{"compound": "the gas-phase insertion Si(CH3)4 + SiF2 → CH3Si(CH3)2SiF2CH3", "method": "transition-state theory with Eckart tunneling on ωB97M-V//ωB97X-D3(BJ)", "remark": "this method missed its lab check on rates; may be far slower at low pressure", "log10 of the reaction probability per collision (100 °C, high-pressure limit)": -25.6, "log10 of the reaction probability per collision (200 °C, high-pressure limit)": -21.3, "log10 of the reaction probability per collision (300 °C, high-pressure limit)": -18.5, "log10 of the reaction probability per collision (400 °C, high-pressure limit)": -16.5}
{"compound": "the gas-phase reaction Hf(CH3)2Cp2 + SiCl(OSiH3)3 → Hf(CH3)Cp2Cl + Si(CH3)(OSiH3)3", "system": "second reactant: a molecular model of a chloride; surface modeled: silica", "method": "transition-state theory with Eckart tunneling on ωB97M-V//ωB97X-D3(BJ)", "remark": "not checked against measurements; part of the path wasn't followed, so the barrier may be higher", "log10 of the reaction probability per collision (100 °C, high-pressure limit)": -24.2, "log10 of the reaction probability per collision (200 °C, high-pressure limit)": -20.9, "log10 of the reaction probability per collision (300 °C, high-pressure limit)": -18.7, "log10 of the reaction probability per collision (400 °C, high-pressure limit)": -17.1}
{"compound": "the gas-phase ligand exchange Ru(EtCp)(dmpd) + AlCl3 → Ru(EtCp)Cl + Al(dmpd)Cl2", "system": "dmpd: 2,4-dimethylpentadienyl", "method": "transition-state theory with Eckart tunneling on ωB97M-V//ωB97X-D3(BJ)", "remark": "not checked against measurements; in ωB97M-V at 300 °C it's limited by the products' separation, so only an upper bound; overstated, as the saddle lies below the reactants; the pair may be trapped as a complex", "log10 of the reaction probability per collision (100 °C, high-pressure limit)": -21.2, "log10 of the reaction probability per collision (200 °C, high-pressure limit)": -16.3, "log10 of the reaction probability per collision (300 °C, high-pressure limit)": -13.1, "log10 of the reaction probability per collision (400 °C, high-pressure limit)": -10.9}
{"compound": "gas-phase proton-transfer reaction Ti(NH₂)₂Cl₂ + NH₃ → Ti(NH₂)₃Cl + HCl", "method": "transition-state theory with Eckart tunneling on ωB97M-V//ωB97X-D3(BJ)", "remark": "this method missed its lab check on rates", "log10 of the reaction probability per collision (100 °C, high-pressure limit)": -12.4, "log10 of the reaction probability per collision (200 °C, high-pressure limit)": -10.8, "log10 of the reaction probability per collision (300 °C, high-pressure limit)": -9.6, "log10 of the reaction probability per collision (400 °C, high-pressure limit)": -8.8}
{"compound": "gas-phase silylation Sc(Me-amd)Cp2 + SiH4 → Sc(SiH3)Cp2 + HMe-amd", "system": "HMe-amd: N,N'-dimethylacetamidine, Me-amd: N,N'-dimethylacetamidinate", "method": "transition-state theory with Eckart tunneling on ωB97M-V//ωB97X-D3(BJ)", "remark": "not checked against measurements", "log10 of the reaction probability per collision (100 °C, high-pressure limit)": -23.5, "log10 of the reaction probability per collision (200 °C, high-pressure limit)": -19.5, "log10 of the reaction probability per collision (300 °C, high-pressure limit)": -16.9, "log10 of the reaction probability per collision (400 °C, high-pressure limit)": -15.1}
{"compound": "gas-phase proton-transfer reaction Ta(CH₃)₂Cl₂I + HI → Ta(CH₃)Cl₂I₂ + CH₄", "method": "transition-state theory with Eckart tunneling on ωB97M-V//ωB97X-D3(BJ)", "remark": "this method missed its lab check on rates", "log10 of the reaction probability per collision (100 °C, high-pressure limit)": -11.1, "log10 of the reaction probability per collision (200 °C, high-pressure limit)": -9.8, "log10 of the reaction probability per collision (300 °C, high-pressure limit)": -8.9, "log10 of the reaction probability per collision (400 °C, high-pressure limit)": -8.2}
{"compound": "ligand redistribution TaH₂(CH₃O)₃(g) + AlH₃(g) → TaH₃(CH₃O)₂(g) + AlH₂(CH₃O)(g)", "method": "transition-state theory with Eckart tunneling on ωB97M-V//ωB97X-D3(BJ)", "remark": "not checked against measurements; in ωB97M-V at 300 °C it's limited by collisions, so only an upper bound; overstated, as the saddle lies below the reactants; the pair may be trapped as a complex", "log10 of the reaction probability per collision (100 °C, high-pressure limit)": 0.0, "log10 of the reaction probability per collision (200 °C, high-pressure limit)": 0.0, "log10 of the reaction probability per collision (300 °C, high-pressure limit)": 0.0, "log10 of the reaction probability per collision (400 °C, high-pressure limit)": 0.0}
{"compound": "gas-phase ligand exchange WH2Cp2 + Al(C2H5)3 → WH(C2H5)Cp2 + AlH(C2H5)2", "method": "transition-state theory with Eckart tunneling on ωB97M-V//ωB97X-D3(BJ)", "remark": "not checked against measurements", "log10 of the reaction probability per collision (100 °C, high-pressure limit)": -28.0, "log10 of the reaction probability per collision (200 °C, high-pressure limit)": -23.6, "log10 of the reaction probability per collision (300 °C, high-pressure limit)": -20.6, "log10 of the reaction probability per collision (400 °C, high-pressure limit)": -18.5}
{"compound": "gas-phase protolysis YCp3 + HI → YCp2I + CpH", "method": "transition-state theory with Eckart tunneling on ωB97M-V//ωB97X-D3(BJ)", "remark": "this method missed its lab check on rates", "log10 of the reaction probability per collision (100 °C, high-pressure limit)": -4.7, "log10 of the reaction probability per collision (200 °C, high-pressure limit)": -4.5, "log10 of the reaction probability per collision (300 °C, high-pressure limit)": -4.4, "log10 of the reaction probability per collision (400 °C, high-pressure limit)": -4.3}
{"compound": "gas-phase oxidative addition Ru(chd)(CO)2 + HF → RuH(chd)F(CO)2", "system": "chd: 1,3-cyclohexadiene", "method": "transition-state theory with Eckart tunneling on ωB97M-V//ωB97X-D3(BJ)", "remark": "this method missed its lab check on rates; may be far slower at low pressure", "log10 of the reaction probability per collision (100 °C, high-pressure limit)": -14.8, "log10 of the reaction probability per collision (200 °C, high-pressure limit)": -12.6, "log10 of the reaction probability per collision (300 °C, high-pressure limit)": -11.1, "log10 of the reaction probability per collision (400 °C, high-pressure limit)": -10.0}
{"compound": "protolytic cleavage of a ligand from ZrCl₄ by (CH₃)₃CNH₂ yielding Zr((CH₃)₃CNH)Cl₃ and HCl in the gas phase", "method": "transition-state theory with Eckart tunneling on ωB97M-V//ωB97X-D3(BJ)", "remark": "this method missed its lab check on rates", "log10 of the reaction probability per collision (100 °C, high-pressure limit)": -11.8, "log10 of the reaction probability per collision (200 °C, high-pressure limit)": -10.3, "log10 of the reaction probability per collision (300 °C, high-pressure limit)": -9.3, "log10 of the reaction probability per collision (400 °C, high-pressure limit)": -8.6}
{"compound": "the gas-phase oxidative addition Ru(PF3)4 + HCl → RuHCl(PF3)4", "method": "transition-state theory with Eckart tunneling on ωB97M-V//ωB97X-D3(BJ)", "remark": "this method missed its lab check on rates; overstated, as the saddle lies below the reactants; may be far slower at low pressure", "log10 of the reaction probability per collision (100 °C, high-pressure limit)": 0.0, "log10 of the reaction probability per collision (200 °C, high-pressure limit)": -0.1, "log10 of the reaction probability per collision (300 °C, high-pressure limit)": -0.4, "log10 of the reaction probability per collision (400 °C, high-pressure limit)": -0.8}
{"compound": "the gas-phase protolysis Pt(CH3)(NH2)(cod) + NH3 → Pt(NH2)2(cod) + CH4", "system": "cod: 1,5-cyclooctadiene", "method": "transition-state theory with Eckart tunneling on ωB97M-V//ωB97X-D3(BJ)", "remark": "this method missed its lab check on rates", "log10 of the reaction probability per collision (100 °C, high-pressure limit)": -30.7, "log10 of the reaction probability per collision (200 °C, high-pressure limit)": -25.6, "log10 of the reaction probability per collision (300 °C, high-pressure limit)": -22.0, "log10 of the reaction probability per collision (400 °C, high-pressure limit)": -19.5}
{"compound": "gas-phase insertion Ti(CH3)2Cp2 + SiF2 → Ti(SiF2CH3)(CH3)Cp2", "method": "transition-state theory with Eckart tunneling on ωB97M-V//ωB97X-D3(BJ)", "remark": "this method missed its lab check on rates; may be far slower at low pressure", "log10 of the reaction probability per collision (100 °C, high-pressure limit)": -8.6, "log10 of the reaction probability per collision (200 °C, high-pressure limit)": -8.0, "log10 of the reaction probability per collision (300 °C, high-pressure limit)": -7.7, "log10 of the reaction probability per collision (400 °C, high-pressure limit)": -7.4}
{"compound": "gas-phase oxidative addition of HBr to Mo(CO)₅ to form MoHBr(CO)₅", "method": "transition-state theory with Eckart tunneling on ωB97M-V//ωB97X-D3(BJ)", "remark": "this method missed its lab check on rates; part of the path wasn't followed, so the barrier may be higher; overstated, as the saddle lies below the reactants; may be far slower at low pressure", "log10 of the reaction probability per collision (100 °C, high-pressure limit)": 0.0, "log10 of the reaction probability per collision (200 °C, high-pressure limit)": -0.1, "log10 of the reaction probability per collision (300 °C, high-pressure limit)": -0.4, "log10 of the reaction probability per collision (400 °C, high-pressure limit)": -0.7}
{"compound": "gas-phase oxidative addition of Si₂H₆ to RhH(PF₃)₃ to form RhH(SiH₃)₂(PF₃)₃", "method": "transition-state theory with Eckart tunneling on ωB97M-V//ωB97X-D3(BJ)", "remark": "this method missed its lab check on rates; overstated, as the saddle lies below the reactants; may be far slower at low pressure", "log10 of the reaction probability per collision (100 °C, high-pressure limit)": -5.7, "log10 of the reaction probability per collision (200 °C, high-pressure limit)": -5.7, "log10 of the reaction probability per collision (300 °C, high-pressure limit)": -5.7, "log10 of the reaction probability per collision (400 °C, high-pressure limit)": -5.7}
{"compound": "gas-phase proton-transfer reaction Mo(CH₂CHCH₂)₄ + HCOOH → Mo(CH₂CHCH₂)₃(HCOO) + CH₃CHCH₂", "method": "transition-state theory with Eckart tunneling on ωB97M-V//ωB97X-D3(BJ)", "remark": "this method missed its lab check on rates; part of the path wasn't followed, so the barrier may be higher", "log10 of the reaction probability per collision (100 °C, high-pressure limit)": -17.4, "log10 of the reaction probability per collision (200 °C, high-pressure limit)": -14.8, "log10 of the reaction probability per collision (300 °C, high-pressure limit)": -13.1, "log10 of the reaction probability per collision (400 °C, high-pressure limit)": -11.8}
{"compound": "gas-phase oxidative addition of CH₃OH to RhCl(PF₃) to form RhH(CH₃O)Cl(PF₃)", "method": "transition-state theory with Eckart tunneling on ωB97M-V//ωB97X-D3(BJ)", "remark": "this method missed its lab check on rates; needs a change of spin, so may be far slower; another path, which needs no crossing of spins, may set the rate; may be far slower at low pressure", "log10 of the reaction probability per collision (100 °C, singlet path, high-pressure limit)": -9.6, "log10 of the reaction probability per collision (200 °C, singlet path, high-pressure limit)": -8.9, "log10 of the reaction probability per collision (300 °C, singlet path, high-pressure limit)": -8.3, "log10 of the reaction probability per collision (400 °C, singlet path, high-pressure limit)": -7.9}
{"compound": "the gas-phase silylation VCl4 + Si2Cl6 → V(SiCl3)Cl3 + SiCl4", "method": "transition-state theory with Eckart tunneling on ωB97M-V//ωB97X-D3(BJ)", "remark": "not checked against measurements", "log10 of the reaction probability per collision (100 °C, high-pressure limit)": -37.3, "log10 of the reaction probability per collision (200 °C, high-pressure limit)": -30.7, "log10 of the reaction probability per collision (300 °C, high-pressure limit)": -26.3, "log10 of the reaction probability per collision (400 °C, high-pressure limit)": -23.2}
{"compound": "silylation channel of the gas-phase ReF₆ + Si₂Cl₆ reaction leading to Re(SiCl₃)F₅ + SiCl₃F", "method": "transition-state theory with Eckart tunneling on ωB97M-V//ωB97X-D3(BJ)", "remark": "not checked against measurements; strong spin-orbit coupling is left out", "log10 of the reaction probability per collision (100 °C, high-pressure limit)": -38.8, "log10 of the reaction probability per collision (200 °C, high-pressure limit)": -31.9, "log10 of the reaction probability per collision (300 °C, high-pressure limit)": -27.3, "log10 of the reaction probability per collision (400 °C, high-pressure limit)": -24.1}
{"compound": "gas-phase ligand exchange MoOCl4 + Al(N(CH3)2)3 → MoO(N(CH3)2)Cl3 + Al(N(CH3)2)2Cl", "method": "transition-state theory with Eckart tunneling on ωB97M-V//ωB97X-D3(BJ) (ωB97X-V for some structures)", "remark": "not checked against measurements; in ωB97M-V at 300 °C it's limited by collisions, so only an upper bound; overstated, as the saddle lies below the reactants", "log10 of the reaction probability per collision (100 °C, high-pressure limit)": 0.0, "log10 of the reaction probability per collision (200 °C, high-pressure limit)": 0.0, "log10 of the reaction probability per collision (300 °C, high-pressure limit)": -0.1, "log10 of the reaction probability per collision (400 °C, high-pressure limit)": -0.6}
{"compound": "the gas-phase ligand exchange ReF6 + BH3 → ReHF5 + BH2F", "method": "transition-state theory with Eckart tunneling on ωB97M-V//ωB97X-D3(BJ)", "remark": "not checked against measurements; strong spin-orbit coupling is left out", "log10 of the reaction probability per collision (100 °C, high-pressure limit)": -8.1, "log10 of the reaction probability per collision (200 °C, high-pressure limit)": -7.1, "log10 of the reaction probability per collision (300 °C, high-pressure limit)": -6.5, "log10 of the reaction probability per collision (400 °C, high-pressure limit)": -6.0}
{"compound": "gas-phase oxidative addition of N₂H₄ to Ir(CH₂CHCH₂)(CO)₃ to form Ir(CH₂CHCH₂)(NH₂)₂(CO)₃", "method": "transition-state theory with Eckart tunneling on ωB97M-V//ωB97X-D3(BJ)", "remark": "this method missed its lab check on rates; may be far slower at low pressure", "log10 of the reaction probability per collision (100 °C, high-pressure limit)": -37.8, "log10 of the reaction probability per collision (200 °C, high-pressure limit)": -30.5, "log10 of the reaction probability per collision (300 °C, high-pressure limit)": -25.8, "log10 of the reaction probability per collision (400 °C, high-pressure limit)": -22.4}
{"compound": "the gas-phase protolysis Al(N(CH3)2)3 + PH3 → Al(N(CH3)2)2(PH2) + HN(CH3)2", "method": "transition-state theory with Eckart tunneling on ωB97M-V//ωB97X-D3(BJ)", "remark": "this method missed its lab check on rates", "log10 of the reaction probability per collision (100 °C, high-pressure limit)": -13.0, "log10 of the reaction probability per collision (200 °C, high-pressure limit)": -11.1, "log10 of the reaction probability per collision (300 °C, high-pressure limit)": -9.8, "log10 of the reaction probability per collision (400 °C, high-pressure limit)": -8.9}